DFT results

Within r²SCAN, Pb2TeSe in R-3m (carriers: holes, per-atom: 0.1) is found to have a r2SCAN T$_c$ for p-type doping of 0.1 holes per atom of 2.1 K, an anisotropic T$_c$ at a doping of 0.1 holes per atom (r2SCAN) of 2.3 K, an e-ph coupling parameter for 0.1 doped holes per atom using the r²SCAN functional of 0.62 and an ω$_{log}$ (r2SCAN, 0.1 holes/atom) of 7.4 meV. Within r²SCAN, Ag$_2$CdSnSeS$_3$ in Pc, no. 7 (carriers: holes, per-atom: 0.1) is found to have a r2SCAN T$_c$ for p-type doping of 0.1 holes per atom of 0.3 K, an anisotropic T$_c$ at a doping of 0.1 holes per atom (r2SCAN) of 0.3 K, an e-ph coupling parameter for 0.1 doped holes per atom using the r²SCAN functional of 0.40 and an ω$_{log}$ (r2SCAN, 0.1 holes/atom) of 7.5 meV.